Relaxed structures from a DFT study of Sn on Ga's site at the As core of the Lomer edge dislocation in GaAs (F-43m)

They can include metastable forms and reference structures, such as a clean host or a free molecule. Learned potentials proposed many of the starting structures, and made any amorphous part.

The defect in the dipole's cell (As280Ga279Sn, charge +1), relaxed in r2SCAN:
560
Lattice="19.9079 -20.1493 -2.0116 19.9108 20.1493 1.9971 0 0 16.0337" pbc="T T T"
Ga 19.949 -18.005 -0.007
As 22.042 -16.568 -0.008
As 18.073 -16.514 -0.008
Ga 20.434 -12.255 -0.008
Ga 24.428 -12.29 -0.009
Ga 16.542 -12.142 -0.006
Ga 12.631 -11.976 -0.005
As 26.512 -10.891 -0.009
As 18.53 -10.756 -0.007
As 22.45 -10.818 -0.008
As 10.615 -10.672 -0.004
As 14.638 -10.677 -0.006
Ga 8.633 -6.674 -0.003
Ga 12.595 -6.675 -0.005
Ga 16.492 -6.566 -0.006
Ga 20.353 -6.484 -0.006
Ga 24.337 -6.505 -0.002
Ga 28.525 -6.415 -0.004
Ga 32.605 -6.392 -0.009
As 10.614 -5.361 -0.004
As 6.728 -5.223 -0.003
As 14.501 -5.224 -0.005
As 18.349 -5.037 -0.007
As 22.307 -5.03 -0.001
As 34.704 -4.979 -0.011
As 30.547 -4.858 -0.003
Ga 9.396 -1.238 -0.004
Ga 11.83 -1.238 -0.004
Ga 5.552 -0.824 -0.002
Ga 15.669 -0.821 -0.005
Ga 1.541 -0.744 0
Ga 19.675 -0.74 -0.001
Ga 37.327 -0.699 -0.012
Ga 23.697 -0.649 0.041
Ga 27.816 -0.582 0.026
Ga 33.239 -0.616 -0.005
As 26.364 -5.05 0.098
As 19.554 -19.406 1.997
Ga 18.289 -15.098 1.997
Ga 22.255 -15.145 1.996
As 20.327 -13.676 1.996
As 24.345 -13.74 1.995
As 16.476 -13.519 1.998
Ga 18.524 -9.364 1.998
Ga 22.443 -9.378 1.999
Ga 26.501 -9.404 1.994
Ga 10.615 -9.33 2
Ga 14.624 -9.332 1.998
As 8.607 -8.015 2.001
As 12.623 -8.015 1.999
As 16.576 -7.933 1.998
As 20.466 -7.903 1.999
As 24.457 -7.943 2.006
As 28.52 -7.888 2.006
Ga 10.614 -4.029 2
Ga 6.845 -3.864 2.001
Ga 14.382 -3.864 2
Ga 18.151 -3.626 1.998
Ga 22.115 -3.594 2.004
Ga 26.215 -3.489 2.041
Ga 34.84 -3.523 1.994
Ga 30.547 -3.358 2
As 8.79 -2.511 2
As 12.438 -2.512 2
As 5.121 -2.215 2.002
As 16.105 -2.213 1.998
As 20.04 -2.147 1.999
As 24.044 -2.113 2.005
As 36.995 -2.119 1.991
As 28.227 -2.017 2
As 32.836 -2.024 1.994
Ga 8.181 1.907 2.002
Ga 13.047 1.91 1.999
Ga 4.052 2.095 2.004
Ga 17.175 2.1 1.999
Ga 21.181 2.161 2.007
Ga 25.127 2.218 2.005
Ga 35.924 2.207 1.991
Ga 28.795 2.695 2.002
Ga 32.262 2.685 1.995
As 10.616 3.104 2
As 6.239 3.465 2.002
As 14.991 3.466 1.999
As 19.09 3.589 2
As 23.065 3.641 1.998
As 26.77 3.939 1.996
As 34.284 3.934 1.992
As 30.532 4.284 1.995
Ga 8.604 7.71 2.001
Ga 12.64 7.711 2
Ga 16.714 7.864 1.999
Ga 20.705 7.901 1.997
Ga 24.598 8.011 1.996
Ga 28.511 8.174 1.994
As 10.621 9.236 2.002
As 14.634 9.262 2
As 18.691 9.336 1.998
As 22.611 9.397 1.995
As 26.504 9.472 1.995
Ga 24.646 13.585 1.995
Ga 16.775 13.676 1.999
Ga 20.779 13.672 1.997
As 18.828 15.121 1.998
As 22.788 15.111 1.996
Ga 19.949 -18.005 4.001
As 22.043 -16.568 4
As 18.072 -16.514 4
Ga 20.434 -12.255 4.001
Ga 24.429 -12.288 3.999
Ga 16.542 -12.142 4.002
Ga 12.631 -11.974 4.003
As 26.511 -10.888 4
As 18.53 -10.756 4.002
As 22.449 -10.819 4.002
As 10.616 -10.671 4.004
As 14.638 -10.676 4.002
Ga 8.633 -6.674 4.005
Ga 12.595 -6.674 4.003
Ga 16.493 -6.565 4.003
Ga 20.359 -6.478 4.001
Ga 24.369 -6.469 4.003
Ga 28.477 -6.376 4.002
Ga 32.592 -6.381 3.998
As 10.614 -5.361 4.004
As 6.728 -5.224 4.005
As 14.501 -5.224 4.003
As 18.35 -5.037 4.002
As 22.312 -5.029 4.002
As 26.355 -4.979 4.01
As 34.699 -4.977 3.997
As 30.531 -4.854 4
Ga 9.397 -1.238 4.005
Ga 11.831 -1.238 4.004
Ga 5.552 -0.824 4.007
Ga 15.672 -0.821 4.002
Ga 1.541 -0.744 4.008
Ga 19.683 -0.739 4.004
Ga 23.718 -0.686 4.009
Ga 37.326 -0.699 3.995
Ga 27.815 -0.609 4.005
Ga 33.237 -0.617 3.999
As 7.748 0.528 4.006
As 13.479 0.53 4.003
As 3.676 0.693 4.008
As 17.55 0.695 4.001
As 21.578 0.749 4.002
As 25.618 0.821 4.002
As 35.431 0.817 3.995
As 29.284 1.348 3.999
As 31.772 1.345 3.997
Ga 10.618 4.629 4.005
Ga 6.401 4.906 4.006
Ga 14.832 4.908 4.003
Ga 18.882 5.013 4.004
Ga 22.85 5.059 4.002
Ga 26.68 5.312 4
Ga 34.373 5.308 3.996
Ga 30.529 5.584 3.999
As 8.582 6.21 4.006
As 12.653 6.21 4.005
As 16.794 6.412 4.003
As 20.813 6.478 4.001
As 24.665 6.634 4
As 28.517 6.84 3.998
As 32.538 6.841 3.997
Ga 10.63 10.735 4.008
Ga 14.651 10.75 4.004
Ga 18.693 10.781 4.002
Ga 22.614 10.79 4
Ga 26.516 10.818 3.999
As 16.683 12.217 4.004
As 20.673 12.25 4.001
As 24.565 12.217 3.999
As 12.638 12.268 4.007
Ga 22.983 16.523 4.001
Ga 19.016 16.552 4.002
As 21.095 18 4.001
As 19.554 -19.406 6.005
Ga 18.288 -15.098 6.005
Ga 22.255 -15.145 6.004
As 20.326 -13.677 6.004
As 24.345 -13.741 6.003
As 16.476 -13.519 6.006
Ga 18.525 -9.363 6.006
Ga 22.448 -9.37 6.003
Ga 26.5 -9.396 6.002
Ga 10.615 -9.33 6.008
Ga 14.624 -9.332 6.007
As 8.606 -8.015 6.009
As 12.623 -8.015 6.007
As 16.576 -7.933 6.007
As 20.467 -7.901 6.004
As 24.461 -7.932 6.003
As 28.514 -7.878 6.002
Ga 10.614 -4.029 6.008
Ga 6.845 -3.864 6.009
Ga 14.383 -3.864 6.007
Ga 18.153 -3.624 6.005
Ga 22.122 -3.592 6.004
Ga 26.218 -3.51 6.002
Ga 34.836 -3.521 6
Ga 30.535 -3.355 6.001
As 8.79 -2.511 6.008
As 12.438 -2.512 6.008
As 5.12 -2.215 6.011
As 16.106 -2.213 6.006
As 20.042 -2.147 6.005
As 24.052 -2.116 6.003
As 36.994 -2.119 5.999
As 28.223 -2.02 6.002
As 32.832 -2.024 6
Ga 8.181 1.907 6.01
Ga 13.048 1.909 6.007
Ga 4.052 2.095 6.012
Ga 17.176 2.1 6.005
Ga 21.186 2.153 6.004
Ga 25.126 2.215 6.004
Ga 35.923 2.207 5.998
Ga 28.794 2.687 6.002
Ga 32.261 2.684 6.001
As 10.615 3.104 6.008
As 6.239 3.465 6.01
As 14.991 3.466 6.007
As 19.094 3.586 6.005
As 23.065 3.64 6.005
As 26.77 3.936 6.002
As 34.283 3.934 6
As 30.528 4.281 6.001
Ga 8.602 7.713 6.01
Ga 12.639 7.713 6.009
Ga 16.713 7.865 6.007
Ga 20.704 7.902 6.005
Ga 24.597 8.012 6.003
Ga 28.511 8.175 6.002
As 10.62 9.236 6.012
As 14.633 9.263 6.008
As 18.69 9.336 6.007
As 22.61 9.398 6.004
As 26.504 9.473 6.003
Ga 24.646 13.586 6.003
Ga 16.771 13.678 6.008
Ga 20.777 13.673 6.006
As 18.826 15.121 6.006
As 22.788 15.111 6.005
Ga 19.949 -18.005 8.009
As 22.043 -16.568 8.008
As 18.073 -16.514 8.009
Ga 20.434 -12.255 8.008
Ga 24.429 -12.288 8.007
Ga 16.542 -12.142 8.01
Ga 12.63 -11.976 8.011
As 26.511 -10.888 8.004
As 18.529 -10.756 8.009
As 22.449 -10.819 8.004
As 10.615 -10.672 8.012
As 14.637 -10.677 8.011
Ga 8.633 -6.674 8.014
Ga 12.595 -6.674 8.011
Ga 16.493 -6.565 8.01
Ga 20.359 -6.478 8.007
Ga 24.369 -6.469 8.003
Ga 28.477 -6.376 8.002
Ga 32.591 -6.381 8.004
As 10.614 -5.361 8.012
As 6.728 -5.224 8.014
As 14.501 -5.224 8.011
As 18.35 -5.037 8.008
As 22.312 -5.029 8.006
As 26.355 -4.979 7.994
As 34.699 -4.977 8.004
As 30.531 -4.854 8.003
Ga 9.397 -1.238 8.013
Ga 11.831 -1.238 8.012
Ga 5.552 -0.824 8.015
Ga 15.672 -0.821 8.009
Ga 1.541 -0.744 8.016
Ga 19.683 -0.739 8.006
Ga 23.718 -0.686 7.998
Ga 37.326 -0.699 8.002
Ga 27.815 -0.609 8
Ga 33.237 -0.617 8.002
As 7.748 0.528 8.014
As 13.479 0.53 8.011
As 3.676 0.693 8.016
As 17.55 0.695 8.008
As 21.578 0.749 8.006
As 25.618 0.821 8.006
As 35.431 0.817 8.002
As 29.284 1.348 8.005
As 31.772 1.345 8.004
Ga 10.618 4.629 8.012
Ga 6.401 4.906 8.014
Ga 14.833 4.908 8.01
Ga 18.882 5.012 8.007
Ga 22.85 5.059 8.007
Ga 26.68 5.312 8.004
Ga 34.372 5.308 8.004
Ga 30.529 5.584 8.003
As 8.582 6.21 8.013
As 12.653 6.209 8.012
As 16.794 6.412 8.01
As 20.813 6.478 8.009
As 24.665 6.634 8.007
As 28.517 6.84 8.006
As 32.538 6.841 8.004
Ga 10.623 10.744 8.013
Ga 14.648 10.752 8.012
Ga 18.692 10.781 8.011
Ga 22.613 10.791 8.008
Ga 26.516 10.818 8.007
As 16.681 12.218 8.011
As 20.672 12.25 8.009
As 24.564 12.217 8.007
As 12.634 12.271 8.012
Ga 22.983 16.523 8.009
Ga 19.015 16.552 8.01
As 21.094 18 8.009
As 19.554 -19.406 10.013
Ga 18.289 -15.098 10.013
Ga 22.255 -15.145 10.012
As 20.326 -13.676 10.012
As 24.345 -13.74 10.011
As 16.476 -13.519 10.015
Ga 18.524 -9.364 10.013
Ga 22.443 -9.378 10.007
Ga 26.501 -9.404 10.01
Ga 10.615 -9.33 10.017
Ga 14.624 -9.333 10.015
As 8.606 -8.015 10.018
As 12.623 -8.015 10.015
As 16.576 -7.933 10.014
As 20.466 -7.903 10.01
As 24.458 -7.943 9.999
As 28.52 -7.889 9.997
Ga 10.614 -4.029 10.017
Ga 6.845 -3.864 10.018
Ga 14.382 -3.864 10.015
Ga 18.151 -3.626 10.011
Ga 22.115 -3.594 10.004
Ga 26.215 -3.489 9.963
Ga 34.84 -3.523 10.007
Ga 30.547 -3.358 10.002
As 8.79 -2.511 10.017
As 12.438 -2.512 10.016
As 5.121 -2.215 10.019
As 16.105 -2.213 10.014
As 20.04 -2.147 10.01
As 24.044 -2.113 10.002
As 36.995 -2.119 10.007
As 28.227 -2.017 10.005
As 32.835 -2.024 10.006
Ga 8.181 1.907 10.018
Ga 13.047 1.909 10.014
Ga 4.052 2.095 10.02
Ga 17.175 2.1 10.011
Ga 21.181 2.161 10.002
Ga 25.127 2.218 10.003
Ga 35.923 2.207 10.005
Ga 28.795 2.695 10.001
Ga 32.262 2.685 10.006
As 10.615 3.104 10.017
As 6.239 3.465 10.018
As 14.991 3.466 10.015
As 19.09 3.589 10.011
As 23.065 3.641 10.011
As 26.77 3.939 10.009
As 34.284 3.934 10.008
As 30.532 4.284 10.007
Ga 8.602 7.713 10.017
Ga 12.639 7.712 10.015
Ga 16.714 7.864 10.014
Ga 20.704 7.901 10.013
Ga 24.597 8.011 10.011
Ga 28.511 8.174 10.01
As 10.62 9.236 10.014
As 14.633 9.262 10.015
As 18.69 9.336 10.014
As 22.611 9.397 10.012
As 26.504 9.472 10.011
Ga 24.646 13.586 10.012
Ga 16.771 13.678 10.015
Ga 20.777 13.673 10.014
As 18.826 15.121 10.014
As 22.788 15.111 10.013
As 26.364 -5.05 11.906
Ga 19.949 -18.006 12.018
As 22.042 -16.568 12.016
As 18.072 -16.514 12.017
Ga 20.434 -12.255 12.017
Ga 24.428 -12.29 12.016
Ga 16.542 -12.142 12.019
Ga 12.631 -11.976 12.02
As 26.512 -10.891 12.014
As 18.53 -10.756 12.018
As 22.45 -10.818 12.014
As 10.615 -10.672 12.021
As 14.638 -10.677 12.019
Ga 8.633 -6.674 12.022
Ga 12.595 -6.675 12.02
Ga 16.492 -6.566 12.018
Ga 20.353 -6.484 12.014
Ga 24.337 -6.505 12.007
Ga 28.525 -6.415 12.007
Ga 32.605 -6.392 12.011
As 10.614 -5.361 12.021
As 6.728 -5.224 12.022
As 14.501 -5.224 12.019
As 18.349 -5.037 12.017
As 22.306 -5.03 12.009
As 34.704 -4.979 12.011
As 30.547 -4.859 12.006
Ga 9.396 -1.238 12.021
Ga 11.83 -1.238 12.02
Ga 5.552 -0.824 12.023
Ga 15.669 -0.821 12.017
Ga 1.541 -0.744 12.024
Ga 19.676 -0.74 12.01
Ga 37.327 -0.699 12.01
Ga 23.697 -0.649 11.966
Ga 27.816 -0.582 11.979
Ga 33.239 -0.616 12.006
As 7.748 0.528 12.023
As 13.478 0.53 12.019
As 3.676 0.693 12.024
As 17.547 0.696 12.016
As 21.561 0.761 12.009
As 25.615 0.828 12.014
As 35.431 0.817 12.01
As 31.774 1.347 12.012
As 29.288 1.364 12.01
Ga 10.618 4.629 12.021
Ga 6.401 4.906 12.023
Ga 14.833 4.908 12.019
Ga 18.883 5.012 12.017
Ga 22.85 5.059 12.015
Ga 26.679 5.312 12.014
Ga 34.372 5.307 12.012
Ga 30.528 5.583 12.013
As 8.582 6.21 12.021
As 12.653 6.21 12.02
As 16.795 6.412 12.019
As 20.813 6.478 12.017
As 24.665 6.633 12.015
As 28.517 6.839 12.015
As 32.537 6.84 12.013
Ga 10.63 10.735 12.017
Ga 14.651 10.75 12.019
Ga 18.693 10.78 12.019
Ga 22.614 10.79 12.016
Ga 26.516 10.818 12.016
As 16.683 12.217 12.019
As 20.673 12.249 12.018
As 24.565 12.217 12.016
As 12.638 12.268 12.017
Ga 22.983 16.523 12.017
Ga 19.016 16.552 12.018
As 21.095 18 12.017
As 19.554 -19.406 14.022
Ga 18.288 -15.098 14.022
Ga 22.255 -15.145 14.021
As 20.326 -13.676 14.021
As 24.345 -13.741 14.02
As 16.476 -13.519 14.023
Ga 18.524 -9.364 14.022
Ga 22.443 -9.378 14.02
Ga 26.502 -9.409 14.019
Ga 10.615 -9.33 14.025
Ga 14.624 -9.333 14.023
As 8.607 -8.016 14.026
As 12.623 -8.015 14.024
As 16.576 -7.933 14.023
As 20.466 -7.902 14.021
As 24.461 -7.941 14.019
As 28.521 -7.891 14.018
Ga 10.613 -4.03 14.025
Ga 6.845 -3.864 14.026
Ga 14.379 -3.866 14.024
Ga 18.141 -3.628 14.022
Ga 22.067 -3.625 14.02
Sn 26.199 -3.496 14.019
Ga 34.852 -3.528 14.017
Ga 30.615 -3.388 14.018
As 8.79 -2.511 14.025
As 12.436 -2.511 14.025
As 5.121 -2.215 14.028
As 16.099 -2.212 14.023
As 20.025 -2.141 14.022
As 37 -2.118 14.016
As 23.917 -2.04 14.02
As 32.855 -2.021 14.017
As 28.328 -1.931 14.019
Ga 8.181 1.907 14.027
Ga 13.047 1.909 14.023
Ga 4.052 2.095 14.029
Ga 17.175 2.099 14.022
Ga 21.184 2.16 14.021
Ga 25.124 2.219 14.021
Ga 35.923 2.207 14.015
Ga 28.794 2.693 14.019
Ga 32.261 2.685 14.017
As 10.616 3.104 14.025
As 6.239 3.465 14.027
As 14.991 3.466 14.023
As 19.091 3.588 14.022
As 23.065 3.642 14.021
As 26.769 3.938 14.019
As 34.283 3.934 14.017
As 30.53 4.283 14.018
Ga 8.604 7.71 14.026
Ga 12.64 7.711 14.024
Ga 16.715 7.864 14.023
Ga 20.705 7.901 14.022
Ga 24.597 8.011 14.02
Ga 28.511 8.174 14.019
As 10.621 9.236 14.023
As 14.634 9.262 14.023
As 18.691 9.335 14.023
As 22.611 9.397 14.02
As 26.504 9.472 14.02
Ga 24.646 13.585 14.02
Ga 16.775 13.675 14.023
Ga 20.779 13.672 14.022
As 18.828 15.121 14.022
As 22.789 15.111 14.021
As 7.748 0.529 16.031
As 13.477 0.53 16.028
As 3.676 0.693 16.033
As 17.547 0.696 16.027
As 21.561 0.761 16.033
As 25.615 0.829 16.028
As 35.432 0.817 16.02
As 31.774 1.347 16.023
As 29.288 1.364 16.028
Ga 10.619 4.628 16.03
Ga 6.401 4.906 16.031
Ga 14.833 4.908 16.028
Ga 18.883 5.012 16.027
Ga 22.85 5.059 16.028
Ga 26.679 5.312 16.024
Ga 34.372 5.307 16.021
Ga 30.528 5.583 16.023
As 8.582 6.209 16.03
As 12.653 6.209 16.029
As 16.795 6.411 16.028
As 20.813 6.478 16.026
As 24.665 6.633 16.024
As 28.517 6.839 16.023
As 32.537 6.84 16.021
Ga 10.634 10.732 16.03
Ga 14.653 10.748 16.028
Ga 18.694 10.78 16.027
Ga 22.614 10.79 16.025
Ga 26.516 10.818 16.024
As 16.684 12.217 16.028
As 20.674 12.249 16.026
As 24.565 12.217 16.024
As 12.64 12.267 16.029
Ga 22.985 16.523 16.026
Ga 19.02 16.551 16.027
As 21.096 18 16.026
